DFT results

Compound & Space group & Case & Theory & Remark & Result \\
\hline
GeC & R-3m & - & DFT (PBE) & - & hole conductivity effective mass (directional harmonic mean) 0.289 m₀; G_VRH 128.0 GPa; Hill-averaged Young's modulus 298.7 GPa; stiffness matrix element C11 358.1 GPa; stiffness matrix element C12 59.52 GPa \\
La2Sc2InGa2N7 & Imm2 & - & DFT (r2SCAN) & - & hole conductivity effective mass (directional harmonic mean) 0.787 m₀ \\
LiHP2O6 & R32 & - & DFT (PBEsol) & doubtful & hole conductivity effective mass (directional harmonic mean) 3.701 m₀ \\
RbSnBr3 & Pm-3m & +1% biaxial strain in the (111) plane & DFT (r2SCAN) & - & hole conductivity effective mass (directional harmonic mean) 0.060 m₀; strain energy 0.533 meV atom⁻¹; avg. in-plane stress (+ = tension) 0.220 GPa \\